Calculated properties

crystal	case	method	remark	upper limit of log10 k∞ (k∞ in s⁻¹) at 200 °C	upper limit of log10 k∞ (k∞ in s⁻¹) at 300 °C	upper limit of log10 k∞ (k∞ in s⁻¹) at 400 °C
gas-phase reaction [InF]2 → 2 InF	-	a collision-limit estimate on PBE0-D3(BJ)	not checked against measurements	2.3	4.7	6.4
gas-phase reaction ReCp(CO)2(NCMe) → ReCp(CO)2 + MeCN	NCMe: acetonitrile	a collision-limit estimate on ωB97M(2)//PBE0-D3(BJ)	not checked against measurements	-2.4	1.1	3.6
gas-phase reaction MoCl5(SMe2) → MoCl5 + Me2S	-	a collision-limit estimate on ωB97M-V//PBE0-D3(BJ)	not checked against measurements	9.6	11.1	12.1
gas-phase reaction InI → In + I	-	a collision-limit estimate on ωB97M-V//PBE0-D3(BJ)	not checked against measurements; spin-orbit coupling is treated only roughly	-18.4	-12.7	-8.7
gas-phase reaction Hf(MeCp)Me3 → Hf(MeCp)Me2 + Me	-	a collision-limit estimate on r2SCAN-D4//PBE0-D3(BJ)	not checked against measurements	-15.3	-9.4	-5.3
gas-phase reaction TaF5(NMe3) → TaF5 + NMe3	-	a collision-limit estimate on ωB97M-V//PBE0-D3(BJ)	not checked against measurements	2.5	5.1	7.0
gas-phase reaction Zr(vinyl)4 → Zr(vinyl)3 + vinyl	-	a collision-limit estimate on r2SCAN-D4//PBE0-D3(BJ)	not checked against measurements	-13.3	-7.7	-3.7
the gas-phase reaction SbMe2(iBu) → SbMe2 + iBu	-	a collision-limit estimate on ωB97M(2)//PBE0-D3(BJ)	not checked against measurements	-7.4	-2.6	0.7